{"compound": "Tl2ZnI4", "space_group": "P21", "system": "neutral Zn vacancy, 28-atom cell", "method": "hybrid DFT (HSE06)", "theoretical width of the largest electronic gap close to EF [eV]": 2.174, "theoretical electronic gap between occupied and empty levels [eV]": 1.395}
{"compound": "monoclinic AgZn4", "space_group": "#12", "method": "DFT (r2SCAN)", "unit-cell parameter a [Å]": 9.083, "b-axis length [Å]": 2.793, "c lattice constant [Å]": 6.669, "D_calc [g/cc]": 8.325, "mean nearest-neighbour (NN) spacing [Å]": 2.688, "β (conventional cell) [degrees]": 119.4}
{"compound": "(001)-oriented orthorhombic TmAgSe2 surface", "space_group": "#19", "system": "film thickness 6.8 Å", "method": "DFT-PBEsol", "magnetic moment [Bohr magnetons per atom]": 0.48}
{"compound": "(010)-oriented orthorhombic CaSn2Te3 surface", "space_group": "#71", "system": "film thickness 9.4 Å", "method": "hybrid DFT (HSE06)", "mean nearest-neighbour (NN) spacing [Å]": 3.104, "slab thickness between the outermost nuclei [Å]": 6.366, "minimum interatomic distance [Å]": 3.027}
{"compound": "monoclinic In2AlAs2Sb", "space_group": "#8", "method": "PET-OMat-S (machine-learned potential)", "K0 [GPa]": 48}
{"compound": "Ti2Cr", "space_group": "I4/mmm", "method": "hybrid DFT (HSE06)", "theoretical Eg [eV]": 0.00}
{"compound": "monoclinic Mo2N3", "space_group": "#8", "system": "neutral vacant Mo site (Va_Mo) (site 1 of 3), 30-site supercell, μ_N at the N-rich limit", "method": "MACE-MPA-0 (machine-learned potential)", "E_form [eV]": 2.44}
{"compound": "tetragonal ScZn2Ga", "space_group": "#123", "method": "HSE12s", "K0 [GPa]": 79}
{"compound": "tetragonal K3CrO8", "space_group": "#121", "system": "neutral vacant K site (Va_K) (8-fold site), 24-atom supercell", "method": "DFT (r2SCAN)", "theoretical width of the largest electronic gap close to EF [eV]": 2.218, "theoretical electronic gap between occupied and empty levels [eV]": 0.000}
{"compound": "orthorhombic Cd2ZnS3", "space_group": "#31", "system": "neutral vacant Cd site (Va_Cd) (site 2 of 2), 24-atom supercell", "method": "DFT-PBEsol", "remark": "doubtful", "net magnetic moment of the simulation cell (spin only) [μ_B]": 0.480, "maximum site-projected spin moment [μ_B]": 0.107}
{"compound": "Zr4RhGa", "space_group": "I422", "method": "DFT-PBEsol", "remark": "without LO-TO splitting", "highest phonon wavenumber at q = 0 (without LO–TO splitting) [cm-1]": 249}
{"compound": "AlB2-type MnB2", "space_group": "P6/mmm", "system": "Pd substituting for Mn, 1 in 8", "method": "DFT (r2SCAN)", "remark": "not the ground state", "energy of substitution [eV]": 2.27}
{"compound": "tetragonal V2WSi2", "space_group": "#127", "method": "DFT (r2SCAN)", "unit-cell parameter a [Å]": 6.443, "c lattice constant [Å]": 3.220, "D_calc [g/cc]": 8.496, "mean nearest-neighbour (NN) spacing [Å]": 2.432, "minimum interatomic distance [Å]": 2.370}
{"compound": "monoclinic ordered CdS0.75Se0.25", "space_group": "#8", "method": "hybrid DFT (HSE06)", "formation energy from the elements [eV atom⁻¹]": -0.74}
{"compound": "tetragonal Sc2VAsO8", "space_group": "#119", "method": "DFT-PBEsol", "hole effective mass (harmonic mean over directions) [m_0]": 3.656, "shear modulus (VRH average) [GPa]": 60.49, "modulus of elasticity (Hill average) [GPa]": 161.0, "elastic constant C11 [GPa]": 264.6, "elastic constant C12 [GPa]": 69.08, "elastic constant C13 [GPa]": 111.0}
{"compound": "Sr2PtPd3Ga4", "space_group": "P-4m2", "system": "Pb substituting for Ga (site 1 of 3), 1 in 16", "method": "r2SCAN+SOC", "average DOS within approximately ±0.4 eV of the Fermi level [states/eV per atom]": 0.475}
{"compound": "InAu2Sb", "space_group": "Pmmn", "system": "(100) surface, 4.4 Å film", "method": "DFT-PBEsol", "average DOS within approximately ±0.2 eV of the Fermi level [states/eV per atom]": 0.759}
{"compound": "ZrAg5", "space_group": "P4/mmm", "system": "(110) surface, 4.1 Å film", "method": "DFT (r2SCAN)", "remark": "doubtful", "average DOS within approximately ±0.2 eV of the Fermi level [states/eV per atom]": 0.805}
{"compound": "(100)-oriented orthorhombic Li2ZrO3 surface", "space_group": "#65", "system": "film thickness 8.4 Å", "method": "PET-MAD-S 1.6+D3(BJ) (machine-learned potential)", "surface energy σ [J/m2]": 1.17}
{"compound": "rhombohedral Cu6Zn", "space_group": "#148", "system": "Li-on-Zn substitution (Li_Zn), substitution level 1/4", "method": "r2SCAN+SOC", "average DOS within approximately ±0.4 eV of the Fermi level [states/eV per atom]": 0.291}
{"compound": "(11-20)-oriented 3R-ScCuO2 surface", "system": "film thickness 9.6 Å", "method": "DFT (LDA)", "remark": "doubtful: it includes the strain energy of another functional's geometry", "surface energy σ [J/m2]": 1.34}
{"compound": "monoclinic ordered Si0.5Ge8.5C", "space_group": "#6", "system": "long dopant–dopant distance", "method": "r2SCAN+SOC", "average DOS within approximately ±0.4 eV of the Fermi level [states/eV per atom]": 0.068}
{"compound": "orthorhombic Ba2CuAgAs2", "space_group": "#38", "method": "DFT-PBEsol", "formation energy from the elements [eV atom⁻¹]": -0.66}
{"compound": "orthorhombic Sr2Pd3ZnSi4", "space_group": "#21", "system": "Ni-on-Pd substitution (Ni_Pd) (4-fold site), substitution level 1/9", "method": "hybrid DFT (HSE06)", "energy of substitution [eV]": 0.96}